Calculated properties

Q: What does r2SCAN give for Ir2 Sc1 Zr2 [Cmcm]?
A: The E_form is -0.8 eV atom⁻¹.